First-principles data

Al4Pt4Sr3 (I-43m) by DFT (r2SCAN) -> CIE L* 83, CIELAB a* -9, b* 13, CIELAB chroma 15